* germanium (Ge), oxygen–sulfur defect pair (O$_{i}$–S$_{Ge}$), at the measured lattice, charge 0, C1 symmetry: RPBE average O–Ge bond length (2 bonds of the defect O, 64-site supercell, single k-point) 1.798 Å, average S–Ge bond length (2 bonds of the defect S, 64-site supercell, single k-point) 2.348 Å